Calculated properties

We ran HSE06@PBE on silver hydrogen difluoride [No. 166] and found that its calculated band gap is 3.54 eV.